Computed values

formula; system; method; remark; B 1s binding energy (referenced to the vacuum level of the adsorbate-free surface, calibrated to one measured line) [eV]
bare monoclinic HfO2(001); "B atom (bonded to 4 H and B; 1.8 Å above the adsorbate-free surface's top heavy atom) of intact adsorbed B2H6, coverage 0.95 per nm²"; PBEsol ΔSCF on r²SCAN+rVV10 geometries; "its lab check passed, but had no case like this; the surface is metastable, as it has a lower form; at best metastable, as a reacted form is lower; a bond of the surface opens"; 196.42
a-Si3N4 with 4.3 F/nm² and 4.3 NH/nm²; B atom (bonded to 3 Cl, and to N of the surface) of intact adsorbed BCl3, at a coverage of 0.86/nm²; HSE06 ΔSCF on r²SCAN+rVV10 geometries; "its lab check passed, but had no case like this; one small patch, and a learned potential made the glass; the surface is metastable, as it has a lower form"; 197.08
amorphous SiO2 with surface densities of 2.1 OSi(CH3)3 and 2.1 OH per nm²; "B atom (in BCl2; bonded to 2 Cl, and to C of the surface) of reacted BCl3 (split into CH3BCl2 (with CH3 from the slab, with no bond to the surface) and Cl (on Si)), at a coverage of 0.69/nm²"; HSE06 ΔSCF on r²SCAN+rVV10 geometries; "its lab check passed, but had no case like this; one small patch, and a learned potential made the glass; the surface is metastable, as it has a lower form; other products may be lower"; 197.47
bare Cu2O(111); "B atom (in B2H6; bonded to 3 H, and to O of the surface) of reacted B2H6 (rearranged), coverage 0.81 per nm²"; HSE06 ΔSCF on r²SCAN+rVV10 geometries; "its lab check passed, but had no case like this; another termination may be more stable; the surface is metastable, as it has a lower form; includes a rearrangement of the slab; other products may be lower; less sure, as electrons probably drifted into a level that the hole pulls down"; 195.02
hydroxylated wurtzite ZnO(10-10) (OH_t 3.0 nm⁻², OH_br 3.0 nm⁻², H2O 3.0 nm⁻²); "B atom (in BCl2; bonded to 2 Cl, and to 2 O of the surface) of the adsorbed product of the step O-H* + BCl3 → O-BCl2* + HCl, at a coverage of 0.75/nm²"; HSE06 ΔSCF on r²SCAN+rVV10 geometries; "its lab check passed, but had no case like this; the product may have lower forms"; 197.62
α-Al2O3 (0001) (hydroxylated, bridging OH: 15.3 nm⁻²); "B atom (in BCl; bonded to Cl, and to 3 O of the surface) of the adsorbed product of the step O-H* + O-BCl2* → (O)2BCl* + HCl (earlier: BCl3 binds at O-H and loses Cl as HCl), at a coverage of 0.73/nm²"; HSE06 ΔSCF on r²SCAN+rVV10 geometries; "its lab check passed, but had no case like this; the product may have lower forms"; 196.56